First-principles data

akimotoite (MgSiO3) [R-3], at 6 GPa by GLLB-SC => electron effective mass 0.45 m_e
ZnO [F-43m], at 15 GPa by WC => electron effective mass 0.14 m_e [lab value: ZnO (hexagonal (C6v), P63mc) at ambient pressure: electron mass 0.28 m_e (single crystal)]
MgHgS2 [P-4m2] by LDA => electron effective mass 0.14 m_e
YGaN2 [P-4m2], +1.5% biaxial strain in the (110) plane by PW91 => electron effective mass 0.22 m_e
ordered In0.5Al0.5N [R3m], +1.6% biaxial strain in the (0001) plane, other dimensions held by PBEsol => electron effective mass 0.12 m_e
HfSiC2 [R3m], -2% uniaxial strain along [0001] by optB88-vdW (remark: doubtful) => electron effective mass 0.67 m_e
ordered Na0.75Li0.25H [Pm-3m] by PBEsol => electron effective mass 0.64 m_e
zinc-blende GaP [F-43m], -1.2% biaxial strain in the (001) plane by SCAN => electron effective mass 0.31 m_e [lab value: GaP (F-43m): electron mass 0.25 m_e (n-type, cyclotron mass, B along [100], pulsed-field cyclotron resonance)]
ordered AlP0.5Sb0.5 [P-4m2], +1.5% uniaxial strain along [001], other dimensions held by LDA (remark: doubtful) => electron effective mass 0.26 m_e
RbI [Pm-3m], on the lattice of CsI by r2SCAN => electron effective mass 0.32 m_e [lab value: unstrained RbI (Fm-3m): electron mass 0.72 m_e (polaron mass, cyclotron resonance)]
Li2CP2 [I4/mmm] by PBEsol (remark: doubtful) => electron effective mass 0.30 m_e
c-BP, +2.4% uniaxial strain along [001] by LDA => electron effective mass 0.31 m_e [lab value: unstrained BP (zincblende, F-43m): electron mass 0.67 m_e (300 K)]